Formula & Case & Theory & Remark & Net Ru growth per cycle (400 °C) [atoms/nm²] \\
\hline
thermal ALD of Ru on Ru(10-15) from Ru(acac)2(CO)2, then HCOOH & doses: 10 Pa for 2 s then 100 Pa for 10 s, with 5 s purges, acac: acetylacetonate & a mean-field microkinetic model on RPBE//rev-vdW-DF2 (worse than guessing on published processes) & this model missed its lab check; every site acts as a step edge in the model; the model has no sink for the precursor's carbon, so any that stays limits growth; no growth of Ru; that may be false, as this functional puts deposition too far uphill & 0.12 \\